{"compound": "reaction Ru(MeCp)2* + H* → Ru(MeCp)* + MeCpH* on Ru(0001)", "system": "MeCpH: 1-methylcyclopentadiene", "method": "rev-vdW-DF2", "remark": "this method missed its lab check; the path may rise further; only an estimate, as no saddle converged", "activation barrier from the separately adsorbed reactants [eV]": 1.42}
{"compound": "elementary step *Al(CH₃)₂ + *MoF₆ → *Al(CH₃)₂F + *MoF₅ on the Mo(111) surface", "method": "r2SCAN+rVV10//rev-vdW-DF2", "remark": "the same calculation in rev-vdW-DF2 missed its lab check; a lower minimum lies just before the saddle; the top lies below the separated reactants or products", "activation barrier from the separately adsorbed reactants [eV]": -1.29}